Calculated properties

DFT-HSE06 run on MgO, O-site N next to a H interstitial, charge -1, spin 1/2, about Cs symmetry, nucleus: Mg with 1 H at 1.87 Å and 6 O at 2.07 to 2.19 Å, 1.87 Å from the atom with the most spin (remark: this charge is never the stable one; the isotropic part lacks core polarization) finished: smallest-magnitude principal value of the ²⁵Mg hyperfine tensor = 0.68 MHz, ²⁵Mg A-tensor eigenvalue ranked second by absolute value = 2.84 MHz, magnesium-25 hyperfine interaction along the principal axis of strongest coupling = 2.84 MHz
DFT-HSE06 run on hexagonal GeO₂, Ge-site Al next to Ge-site P, charge +1, spin 1/2, about C1 symmetry, nucleus: Al with 4 O at 1.69 to 1.85 Å, part of the defect, 1.85 Å from the atom with the most spin (remark: HSE06, which gave the structure, may spread the hole too far; the isotropic part lacks core polarization) finished: a_iso(²⁷Al) = -27.0 MHz, ²⁷Al anisotropic hyperfine constant b (A∥ = a + 2b) = 0.97 MHz
DFT-r2SCAN run on ZnTe [F4̄3m, no. 216], decohesion between adjacent (100) planes, cleavage between adjacent Zn and Te planes spaced 1.53 Å apart finished: traction at a rigid opening displacement of 1.05 Å = 16.1 GPa, traction at a rigid opening displacement of 1.4 Å = 13.9 GPa, traction at a rigid opening displacement of 1.9 Å = 7.14 GPa, traction at a rigid opening displacement of 2.6 Å = 2.30 GPa, traction at a rigid opening displacement of 3.6 Å = 0.57 GPa
DFT-HSE06 run on interstitial F in a stack of amorphous Ta2O5 between TiN(001) electrodes with 5.2 more O per nm², 2.0 Å from the electrode's outer plane at interface 1, 8.6×10¹³ per cm² (remark: one site in one model) finished: number of electrons the electrode gains from the defect, from Bader analysis = -0.48, fluorine Bader charge = -0.69 e
r²SCAN+rVV10 run on amorphous-phase TiSi₂O₆, one CO2 molecule, at one cell's bottleneck, in a ring of 7 Si and 7 O atoms, centred 1.74 Å from the nearest atom of the undisturbed glass, closest contact C to O 2.56 Å, at the transition state (remark: a learned potential made the glass; for the intact gas, which may also react with the glass) finished: overall charge on the molecule by Bader partitioning = -0.05 e, longest intramolecular bond length = 1.171 Å, greatest distance moved by any atom of the glass = 1.04 Å, glass strain energy = 0.42 eV
transition-state theory with Eckart tunneling on CCSD(T)//ωB97X-D3(BJ) run on the gas-phase ligand exchange GeH4 + SiH2I2 → GeH3I + SiH3I (remark: not checked against measurements; its basis overbinds saddles with such heavy atoms, so the barrier is probably too low) finished: decadic logarithm of the reaction rate constant in cm³ per molecule per second at 100 °C in the high-pressure limit = -38.9, decadic logarithm of the reaction rate constant in cm³ per molecule per second at 200 °C in the high-pressure limit = -33.3, decadic logarithm of the reaction rate constant in cm³ per molecule per second at 300 °C in the high-pressure limit = -29.7, decadic logarithm of the reaction rate constant in cm³ per molecule per second at 400 °C in the high-pressure limit = -27.1
DFT-r2SCAN run on ZnO [P6₃mc, no. 186], wurtzite, uniaxial strain perpendicular to the (101̄0) plane, in-plane lattice parameters fixed finished: true tensile stress at 16.5% strain = 25.8 GPa, true tensile stress at 18% strain = 25.6 GPa, true tensile stress at 21% strain = 13.9 GPa
transition-state theory on RPBE with r²SCAN+rVV10's prefactor run on isolated Ag adatom at the A step of stepped Cu(111) (square microfacet) (remark: the same calculation in r2SCAN+rVV10 missed its lab check on barriers; the prefactor is assumed, and may be tenfold off) finished: push-out rate per path for descending the step at 25 °C = 2600 s⁻¹, push-out rate per path for descending the step at 100 °C = 140000 s⁻¹, push-out rate per path for descending the step at 250 °C = 1.4e+07 s⁻¹, push-out rate per path for descending the step at 400 °C = 1.7e+08 s⁻¹
DD-RSH-CAM run on trigonal Te [P3₁21, no. 152], Ta interstitial (remark: an unsure finite-size correction; a lower state may be missing; spin-orbit coupling matters here, and is left out; less sure for a partly filled d or f shell; a charge may not be stable; this method missed its lab check) finished: (0/-1) CTL below the CBM = 0.03 eV
rev-vdW-DF2 run on cluster of 5 Ir atoms on the bare monoclinic ZrO₂(1̄11) surface, no reaction with the surface (remark: the same calculation in r2SCAN+rVV10 missed its lab check; the flat form isn't level) finished: energy of the non-flat (heaped or upright) geometry referenced to the flat-lying geometry = -0.70 eV
HSE06 on r²SCAN+rVV10 geometries run on Mg/V co-substituted wurtzite AlN with cation-site fractions of 25% Mg and 12.5% V, stress-free, single Al₃₀Mg₁₂V₆N₄₈ special quasirandom structure, lowest-barrier path found without constraints for polarization reversal in 48 formula units (remark: not checked against measurements) finished: energy barrier for polarization reversal = 65.2 meV per formula unit
DFT-r2SCAN run on amorphous oxide of Ga and Zn in the atomic ratio 1:2, O atom (bonded to 4 Zn; 3.64 Å from the defect) at an O vacancy holding one H (charge +1; as H on metal; the missing O was bonded to 1 Ga and 3 Zn; nearest metals Ga at 1.7 Å, Zn at 2.2 Å, Zn at 2.3 Å, Zn at 2.6 Å and Zn at 3.4 Å) (remark: not checked against measurements; a learned potential made the glass; without the cell's charged background, about 0.2 eV higher per unit of positive charge; with the core hole its sign may differ) finished: O 1s XPS binding energy shift (initial-state approximation) referenced to the mean of all O sites in the defect-free film = 0.10 eV, initial-state O 1s core-level binding energy shift relative to the same atom in the defect-free structure = 0.09 eV
LAK on r²SCAN geometries run on amorphous oxide of In and Ga in the atomic ratio 3:1, In atom (bonded to 5 O at 2.04 to 2.26 Å), quenched sample no. 8, free of defects (remark: such values missed their lab check, which had only other elements; a learned potential made the glass) finished: ¹¹⁵In quadrupolar coupling constant C_Q = 192 MHz
optB88-vdW//rev-vdW-DF2 run on P loss from adsorbed MoP(PF₃)₄ to give Mo(PF₃)₄* and P* on β-Mo₂N(001) with Mo/N termination (remark: this method puts whole depositions too far uphill; a pose with a barely broken bond is lower) finished: reaction energy at infinite separation of the adsorbed species = -1.05 eV
harmonic transition-state theory on r²SCAN+rVV10//rev-vdW-DF2 run on reaction Al(C2H5)3Cl* + TiCpCl2* → Ti(C2H5)CpCl2* + Al(C2H5)2Cl* on Al-terminated Al3Ti(110) (remark: the same calculation in rev-vdW-DF2 missed its lab check on barriers; a bond is so stretched that an adsorbate may be little more than its pieces; may include the slab's own magnetism; only an estimate, as no saddle converged) finished: lg(k_rev/s⁻¹) at 300 °C, site-normalised, unit coverages = 0.2
LAK on r²SCAN geometries run on amorphous oxide of In and Ga in the atomic ratio 2:1, O atom (bonded to 2 In and 1 Ga; to 3 In and 1 Ga without the defect; 2.95 Å from the defect) at an O vacancy (charge +2; the missing O was bonded to 1 In and 2 Ga; nearest metals Ga at 2.6 Å, In at 2.7 Å, In at 2.9 Å, Ga at 2.9 Å and Ga at 3.5 Å) (remark: such values missed their lab check; a learned potential made the glass; includes a lasting rearrangement of the glass) finished: ¹⁷O C_Q = 4.77 MHz